Compound; Symmetry; Method; net magnetization [μ_B/atom]
cesium platinum silicide (CsPt4Si4); I4/m; r2SCAN+rVV10; 0.00
lead tantalum oxide (Pb5Ta4O15); C2; HSE06; 0.00